clean Ta(110) surface, Cl atom (bonded to 3 Ta of the surface) of the adsorbed product of the step BCl3 → BCl2* + Cl*, coverage 0.81 per nm² / r²SCAN ΔSCF on r²SCAN+rVV10 geometries (remark: not checked against measurements; the product may have lower forms) / Cl 2p3/2 binding energy shift relative to Cl bonded to B in gas-phase BCl3 (work function of the adsorbate-free surface added): -2.28 eV / Cl 2p3/2 BE shift, initial-state part (adsorbate-free surface WF added, reference: Cl bonded to B in gas-phase BCl3): 1.07 eV / Cl 2p3/2 BE shift due to final-state effects, referenced to Cl bound to B in BCl3 vapor (WF of the adsorbate-free surface added to the BE): -3.35 eV
a-SiO2 with OH coverage of 4.1 nm⁻², Cl atom (in Cl4W; bonded to W; one of 4 alike) of the adsorbed product of the step O-H* + O-WCl5* → (O)2WCl4* + HCl (earlier: WCl6 binds at O-H and loses Cl as HCl), coverage 0.69 per nm² / r²SCAN ΔSCF on r²SCAN+rVV10 geometries (remark: not checked against measurements; one small patch, and a learned potential made the glass; the surface is metastable, as it has a lower form; the product may have lower forms; less sure, as electrons probably drifted into a level that the hole pulls down) / chemical shift ΔE_b of the chlorine 2p3/2 binding energy relative to chlorine bonded to tungsten in WCl6 vapour: -1.01 eV / screening contribution to the Cl 2p3/2 binding energy shift with respect to Cl bound to W in gaseous WCl6: -0.49 eV
bare AlN(10-10), Cl atom (in Cl3Ti; bonded to Ti, and to Al of the surface; Cl-Ti 2.49 Å, Cl-surface Al 2.27 Å) of the adsorbed product of the step TiCl4 → TiCl3* + Cl*, coverage 1.08 per nm² / r²SCAN ΔSCF on r²SCAN+rVV10 geometries (remark: not checked against measurements; the product may have lower forms) / chemical shift ΔE_b of the chlorine 2p3/2 binding energy relative to chlorine bonded to titanium in TiCl4 vapour: -1.10 eV / initial-state contribution to the chlorine 2p3/2 chemical shift from chlorine bonded to titanium in TiCl4 vapour: 0.04 eV / screening contribution to the Cl 2p3/2 binding energy shift with respect to Cl bound to Ti in gaseous TiCl4: -1.14 eV
clean Mo(110) surface, Cl atom (in Cl3OW; bonded to W, and to 2 Mo of the surface) of reacted WOCl4 (split into Cl3OW (on Mo) and Cl (on Mo)), coverage 0.89 per nm² / PBEsol ΔSCF on r²SCAN+rVV10 geometries (remark: not checked against measurements; other products may be lower) / Cl 2p3/2 binding energy shift relative to Cl bonded to W in gas-phase WOCl4 (work function of the adsorbate-free surface added): -1.47 eV
clean NiSi(010) surface (indexed in Pnma with b as the shortest axis), Cl atom (in Cl3Nb; bonded to Nb, and to Ni of the surface) of reacted NbCl5 (split into Cl3Nb (on Ni and Si), Cl (on Si) and Cl (on Ni and Si)), coverage 0.89 per nm² / PBEsol ΔSCF on r²SCAN+rVV10 geometries (remark: not checked against measurements; the thin slab distorts; the surface is metastable, as it has a lower form; other products may be lower) / ΔE_B(Cl 2p3/2) + Φ(adsorbate-free surface), relative to the average over 5 Cl bonded to Nb in gaseous NbCl5: -2.75 eV
clean m-HfO2(001), Cl atom (bonded to Ti, and to Hf of the surface) of intact adsorbed TiCl4, coverage 0.95 per nm² / PBEsol ΔSCF on r²SCAN+rVV10 geometries (remark: not checked against measurements; the surface is metastable, as it has a lower form; at best metastable, as a reacted form is lower) / chemical shift ΔE_b of the chlorine 2p3/2 binding energy relative to chlorine bonded to titanium in TiCl4 vapour: -1.13 eV
bare W(110), Cl atom (bonded to 3 W of the surface; one of 2 alike) of the adsorbed product of the step TiCl3* → TiCl2* + Cl* (earlier: TiCl4 dissociates at its bond to Cl), coverage 0.88 per nm² / r²SCAN ΔSCF on r²SCAN+rVV10 geometries (remark: not checked against measurements; the product may have lower forms) / Cl 2p3/2 binding energy shift relative to Cl bonded to Ti in gas-phase TiCl4 (work function of the adsorbate-free surface added): -1.61 eV / Cl 2p3/2 BE shift, initial-state part (adsorbate-free surface WF added, reference: Cl bonded to Ti in gas-phase TiCl4): 1.12 eV / Cl 2p3/2 BE shift due to final-state effects, referenced to Cl bound to Ti in TiCl4 vapor (WF of the adsorbate-free surface added to the BE): -2.73 eV